ordered Mg<sub>0.125</sub>Zn<sub>0.875</sub>O [No. 160] by PBEsol+D3 → volume 11.6 Å³ per atom